{"formula": "Br1 Cd1 I1", "sg": "P6_3mc, No. 186", "xc": "r2SCAN+rVV10", "total magnetic moment per atom [μB per atom]": 0.0}
{"formula": "Cu1 Ga1 S4 Sn1", "sg": "I-4, No. 82", "xc": "r²SCAN", "total magnetic moment per atom [μB per atom]": 0.0}
{"formula": "Cu4 Sn1 Ti1", "sg": "F-43m, No. 216", "xc": "r2SCAN+rVV10", "total magnetic moment per atom [μB per atom]": 0.3}
{"formula": "Al1 B1 Na2 S4", "sg": "C2, No. 5", "xc": "r2SCAN+rVV10", "total magnetic moment per atom [μB per atom]": 0.0}
{"formula": "TiOF2", "sg": "Pm", "xc": "HSE", "total magnetic moment per atom [μB per atom]": 0.0}
{"formula": "LiSGaF (LiSrGaF6)", "sg": "P-31c", "xc": "r2SCAN+rVV10", "total magnetic moment per atom [μB per atom]": 0.0}
{"formula": "Mn3 Os1 Ru1", "sg": "Imm2, No. 44", "xc": "r²SCAN", "total magnetic moment per atom [μB per atom]": 0.0}
{"formula": "In1 N1 Sc1 Zr1", "sg": "P6_3mc, No. 186", "xc": "r²SCAN", "total magnetic moment per atom [μB per atom]": 0.0}
{"formula": "Ca1 Pb1", "sg": "Pm-3m, No. 221", "xc": "r²SCAN", "total magnetic moment per atom [μB per atom]": 0.0}
{"formula": "TaOsSb", "sg": "Pnma", "xc": "r²SCAN", "total magnetic moment per atom [μB per atom]": 0.0}
{"formula": "S4 Ta1 Ti1", "sg": "P-3m1, No. 164", "xc": "r²SCAN", "total magnetic moment per atom [μB per atom]": 0.0}
{"formula": "Cl2 Nb1 O1", "sg": "C2, No. 5", "xc": "r2SCAN+D4", "total magnetic moment per atom [μB per atom]": 0.0}
{"formula": "Ir4 Rh5 Ti1", "sg": "P4/mmm, No. 123", "xc": "r²SCAN", "total magnetic moment per atom [μB per atom]": 0.0}
{"formula": "Pb1 S2 Zn1", "sg": "Pnma, No. 62", "xc": "r²SCAN", "total magnetic moment per atom [μB per atom]": 0.0}
{"formula": "Br1 Cl1 I1 Rb1", "sg": "P2_1/m, No. 11", "xc": "r2SCAN+rVV10", "total magnetic moment per atom [μB per atom]": 0.0}
{"formula": "Li4 O6 Si1 Ti1", "sg": "Cm, No. 8", "xc": "r²SCAN", "total magnetic moment per atom [μB per atom]": 0.0}
{"formula": "iridarsenite (IrAs2)", "xc": "r²SCAN", "total magnetic moment per atom [μB per atom]": 0.0}
{"formula": "Al2 Sc1 Te4", "sg": "R-3m, No. 166", "xc": "GGA-PBEsol", "total magnetic moment per atom [μB per atom]": 0.0}
{"formula": "Cu1 Li1 Lu2 Te4", "sg": "P-1, No. 2", "xc": "r2SCAN+rVV10", "total magnetic moment per atom [μB per atom]": 0.0}
{"formula": "ZnThN2", "sg": "R-3m", "xc": "r2SCAN+rVV10", "total magnetic moment per atom [μB per atom]": 0.0}
{"formula": "Ba2 Pa1 S6", "sg": "I-4m2, No. 119", "xc": "r²SCAN", "total magnetic moment per atom [μB per atom]": 0.0}
{"formula": "Y3Sc6Tl2PbC3", "sg": "P-3m1", "xc": "r²SCAN", "total magnetic moment per atom [μB per atom]": 0.0}
{"formula": "Cl1 Cu2 Sr2", "sg": "P-6m2, No. 187", "xc": "r²SCAN", "total magnetic moment per atom [μB per atom]": 0.0}
{"formula": "Br4 Mo1 O2 Zn1", "sg": "C2, No. 5", "xc": "r2SCAN+D4", "total magnetic moment per atom [μB per atom]": 0.0}